Calculated properties

Formula; Space group; Case; Theory; Remark; Defect formation energy [eV]
Ge9Si; R3m; neutral Ge vacancy (site 1 of 9), 30-atom cell, Si-rich; PBE; doubtful: it includes the strain energy of another functional's geometry; 1.89
MoO6Re; P4mm; neutral vacant oxygen site (next to 1 Mo and 1 Re), 32-atom cell, from the pure elements; PBE; doubtful; 2.96